{"compound": "AlTaO4", "space_group": "C2/m", "system": "F on O's site, site 4i at 0.14 0 0.03", "method": "r2SCAN with HSE06 band edges", "transition level above valence band (+1/0) [eV]": 4.82, "transition level below conduction band (+1/0) [eV]": 0.93}